Crystal, Space group, System, Method, Remark, Isotropic ²⁰⁷Pb hyperfine coupling a [MHz], Axial ²⁰⁷Pb hyperfine coupling b (A∥ = a + 2b) [MHz]
monoclinic HfO2, P21/c, "Pb on Hf's site, charge -1, spin 1/2, about C1 symmetry, nucleus: Pb with 7 O at 2.16 to 2.46 Å, part of the defect and with the most spin", r2SCAN on HSE06 geometries, this charge is never the stable one; the isotropic part lacks core polarization, 42512, 25.3